First-principles data

DFT-LDA gives Ag₂CaGeO₄ [I4̄2m] a formation energy from the elements of -1.60 eV per atom.